First-principles data

Task: estimate the DFT-PBE result for HfZrTi2O8 (space group I-4).
Answer: computed band gap E_g 3.2 eV

Task: estimate the DFT-PBE result for AgCu7O4 (space group P2/m).
Answer: computed band gap E_g 0.6 eV

Q: What does r2SCAN+rVV10 give for PtSSe (space group P1)?
A: The computed band gap E_g is 0.0 eV.

Task: estimate the HSE03 result for Ag2HN (space group R3m).
Answer: computed band gap E_g 0.0 eV